Task: estimate the rev-vdW-DF2 result for N$_2$ adsorbate on Rh(111) predosed with 1.3 hfac per square nanometre (1.57 nm² cell, hfac: hexafluoroacetylacetonate) (remark: this method missed its lab check on clean surfaces).
Answer: adsorbate binding energy (negative = attractive) -0.70 eV

Task: estimate the RPBE-D3//r2SCAN+rVV10 result for ZrCl$_4$ on (2×2)-reconstructed InP(100) with one H per surface P dimer (coverage 0.72 per nm², intact) (remark: not checked against measurements).
Answer: electronic adsorption energy ΔE$_{ads}$, exothermic negative -1.14 eV

Q: What does ωB97M-V//r2SCAN+rVV10 give for OH/GaP(110), clean surface (coverage 0.80 per nm², intact) (remark: the same calculation in r2SCAN+rVV10 missed its lab check)?
A: The electronic adsorption energy ΔE$_{ads}$, exothermic negative is -2.35 eV.

Q: What does optB88-vdW//rev-vdW-DF2 give for CO adsorbed on Si-terminated tetragonal WSi2(112) precovered with 12.9 O per nm² (1.24 nm² cell) (remark: the same calculation in rev-vdW-DF2 missed its lab check on clean surfaces; the surface itself rearranges; may include a further rebuilding of the surface)?
A: The adsorbate binding energy (negative = attractive) is -1.06 eV and the shift in adsorption energy vs. the clean surface (positive if weaker) is -0.23 eV.

Q: What does r2SCAN+rVV10 give for EtSH adsorbed on Ge(100)-(2×1), with one SH and one H on each dimer, and every SH on the same side of the row (coverage 0.78 per nm², intact) (remark: not checked against measurements)?
A: The electronic adsorption energy ΔE$_{ads}$, exothermic negative is -0.43 eV.

Task: estimate the r2SCAN+rVV10 result for B$_2$H$_6$ adsorbed on GaN(0001) with NH$_2$ on 3/4 of the top Ga atoms and NH$_3$ on the remaining 1/4 (coverage 0.95 per nm², intact) (remark: not checked against measurements; the slab has an unscreened polarization field).
Answer: electronic adsorption energy ΔE$_{ads}$, exothermic negative -0.27 eV

Task: estimate the r2SCAN+rVV10//rev-vdW-DF2 result for CH$_3$CH$_2$OH* on (CH$_3$)$_3$CN-precovered Mo(110), 2.9 (CH$_3$)$_3$CN nm⁻² (1.75 nm² cell) (remark: the same calculation in rev-vdW-DF2 missed its lab check on clean surfaces).
Answer: adsorbate binding energy (negative = attractive) -0.76 eV

Task: estimate the rev-vdW-DF2 result for Si$_2$Cl$_6$(ads) on Si-terminated t-MoSi$_2$(112) (I precoverage = 4.8 nm⁻²) (1.24 nm² cell) (remark: this method missed its lab check on clean surfaces).
Answer: adsorbate binding energy (negative = attractive) -0.38 eV and shift in adsorption energy vs. the clean surface (positive if weaker) 0.20 eV

Q: What does r2SCAN+rVV10 give for MoCl$_5$ adsorbed on low-cristobalite SiO$_2$(101) with a surface Si–CH$_3$ density of 4.9 nm⁻² (coverage 0.61 per nm², intact) (remark: not checked against measurements; at best metastable, as a reacted form is lower in r2SCAN+rVV10)?
A: The electronic adsorption energy ΔE$_{ads}$, exothermic negative is -0.38 eV.

Task: estimate the optB88-vdW//rev-vdW-DF2 result for HMe-amd on Al/Ru-terminated RuAl(110) (HMe-amd: N,N'-dimethylacetamidine) (remark: the same calculation in rev-vdW-DF2 missed its lab check).
Answer: adsorbate binding energy (negative = attractive) -2.03 eV and energy of formation from CH$_4$(g), NH$_3$(g) and H$_2$(g) 2.46 eV

Q: What does optB88-vdW//rev-vdW-DF2 give for CH$_3$ adsorbed on Si-terminated CoSi$_2$(111) precovered with 5.4 Co per nm² (1.12 nm² cell) (remark: the same calculation in rev-vdW-DF2 missed its lab check on clean surfaces; the program warned about an electronic state)?
A: The adsorbate binding energy (negative = attractive) is -2.09 eV and the shift in adsorption energy vs. the clean surface (positive if weaker) is 0.23 eV.

Task: estimate the rev-vdW-DF2//r2SCAN+rVV10 result for Si2Cl6 adsorbed on amorphous HfO2 with 6.7 F per nm² (coverage 0.84 per nm², intact) (remark: not checked against measurements; one small patch, and a learned potential made the glass; the surface is metastable, as it has a lower form; at best metastable, as a reacted form is lower in r2SCAN+rVV10).
Answer: electronic adsorption energy ΔE$_{ads}$, exothermic negative -0.79 eV